Calculated properties

S on O's site next to a vacancy of Si in α-quartz SiO2 in P3221 (charge 0, C1 symmetry, atom: the defect's S, with 2 O and 1 Si as neighbours) was studied in r²SCAN (remark: the defect's name may not fit its relaxed structure), where its Einstein frequency along the stiffest axis (all other atoms fixed) equals 530 cm-1, its middle principal Einstein frequency of the atom with the rest of the lattice held fixed equals 514 cm-1 and its Einstein wavenumber along the softest principal axis (all other atoms fixed) equals 369 cm-1.
Within rev-vdW-DF2//r2SCAN+rVV10, the etch step Br(g) → Br (on the site's own Ge), with none of the surface's bonds parted (the first reaction of Br• near the Ge-Ge dimer bond of (*Ge)2(*GeCl)GeCl) on (2×1)-reconstructed Ge(100) carrying one Cl on every dimer atom (simulation cell with a 1.28 nm² cross-section parallel to the surface) (remark: r2SCAN+rVV10 missed its lab check on barriers; a barrierless path may exist; another bond may react more easily; its electronic state is in doubt; semilocal DFT tends to lower or remove radicals' barriers; the etchant has already bound at the start; the saddle may be that of another motion) is found to have an energy barrier from the start of the reaction path of 0.06 eV.
Within RPBE on r2SCAN geometries, Sn at an Ru site in a-Ru₇₂B₂₈ (average over sites) (remark: not checked against measurements; a learned potential made the glass; some hops differ from the host atom's; sites were chosen for an easy hop of the host's atom) is found to have a binding energy of the solute–V_Ru pair at neighbouring sites (positive = bound) of 0.46 eV.
Within HSE, monoclinic (P21/c) HfO2 with Sr on 6.25% of the cation sites and Nb on 12.5% of the cation sites (stress-free, one quasi-random Hf26Nb4Sr2O64 cell) (remark: not checked against measurements) is found to have an orientationally averaged ε∞ of 4.39.
Within rev-vdW-DF2, an ordered monolayer of the phosphonic acid C6H7O3P (R-PO(OH)2 → RPO3H* + ½ H2, R = phenyl) on (110) face of bare copper (areal density 3.19 nm⁻², 2-molecule supercell) is found to have a mean count of surface attachment bonds of 3 per molecule and a mean bonding distance between oxygen in the molecule and copper in the surface of 2.07 Å.
ruthenium monosilicide (RuSi) in Pm3̄m, #221 (stretched equally in all directions within (110), thickness unconstrained) was studied in r²SCAN (remark: run without spin, though a magnetic state lies lower at the highest stress), where its minimum phonon frequency over q-points commensurate with a small supercell at a biaxial strain of 4% (excluding acoustic modes at Γ, imaginary given as negative) equals 2.73 THz.
monoclinic Hf₀.₅Zr₀.₅O₂ (P21/c) with uncompensated O vacancies on 3.12% of O sites (on a (001) polar-phase template at -2% epitaxial strain, in its own energetically favored orientation, one Hf₁₆Zr₁₆O₆₂ quasirandom configuration) was studied in r2SCAN+rVV10 (remark: not checked against measurements), where its relative energy (polar Pca2_1 film = 0) equals -23.2 meV per formula unit.
Within r²SCAN, tungsten carbide (WC) in P6̄m2, #187 (WC-type, [0001] tension under a constant hydrostatic pressure of 8 GPa, other stress components relaxed, stress and strain relative to the hydrostatic state) is found to have an interatomic distance of the most elongated W-C neighbor pair at 12.5% strain in tension of 2.280 Å.
the gas-phase protolysis Rh(acac)(cod) + (CH3)3CNH2 → Rh((CH3)3CNH)(cod) + Hacac (Hacac: acetylacetone (enol), acac: acetylacetonate, cod: 1,5-cyclooctadiene) was studied in ωB97M-V//ωB97X-D3(BJ) (remark: this method missed its lab check on transition metals' reaction enthalpies), where its enthalpy change from reactants to products at 298 K equals 156.1 kJ/mol, its Gibbs free energy of reaction at 100 °C and 1 bar equals 151.3 kJ/mol, its Gibbs free energy of reaction at 200 °C and 1 bar equals 150.2 kJ/mol, its Gibbs free energy of reaction at 300 °C and 1 bar equals 149.2 kJ/mol and its Gibbs free energy of reaction at 400 °C and 1 bar equals 148.2 kJ/mol.
Within DD-r2SCAN, Ni incorporated on the Hf sublattice (Ni_{Hf}) in zircon-type hafnium silicate (net magnetization 2 μB (q = 0), 3 μB (q = -1)) is found to have a (0/-) charge transition level above the VBM of 1.85 eV and a (0/-) charge transition level below the CBM of 6.73 eV.
Within r²SCAN, an O atom (bonded to 3 Ga; 2.68 Å from the defect) at two interstitial H from a split H2 (charge 0; as one H on metal and a hydroxyl; the metals nearest to either H are Zn at 1.7 Å, Zn at 1.7 Å, Zn at 2.3 Å, Ga at 2.4 Å and Ga at 2.6 Å) in amorphous InGaZnO4 of low density (5.53 g/cm³) (remark: not checked against measurements; a learned potential made the glass; with the core hole its sign may differ) is found to have an initial-state ΔBE(O 1s) vs. the O mean in the defect-free film of -0.14 eV and an initial-state ΔBE(O 1s) vs. the same atom without the defect of 0.01 eV.
An O atom (neighbours Ga at 1.81 Å (which has 4 O), Ga at 1.84 Å (4 O), Ga at 2.04 Å (3 O); 2.94 Å from the defect) at an O vacancy (charge 0; the missing O was bonded to 4 Ga; nearest metals Ga at 1.5 Å, Ga at 2.0 Å, Ga at 2.3 Å, Ga at 2.4 Å and Ga at 3.3 Å) in amorphous indium-gallium oxide (1:5 In:Ga) was studied in r2SCAN ΔSCF (remark: not checked against measurements; a learned potential made the glass), where its O 1s chemical shift in binding energy, referenced to the average of all O sites in the defect-free film equals 0.09 eV.